Calculated properties

Q: What does LDA give for Ti_V in Sc2VN3 (P-3m1) (1 of 4 replaced)?
A: The substitution energy is -1.44 eV.